compound & space group & method & D$_{calc}$ [g/cm3] & decomposition energy ΔE$_d$ (compound minus competing phases) [meV/atom] & density of states at the Fermi level [per eV per atom] \\
\hline
triclinic Ni2 O5 Si1 & P$\bar{1}$, No. 2 & r2SCAN+U & 4.51 & 129 & 0.05 \\